DFT results

Gd2W3O12 [Ia-3d] by HSE -> calculated smallest direct band-gap energy E_g,dir 6.24 eV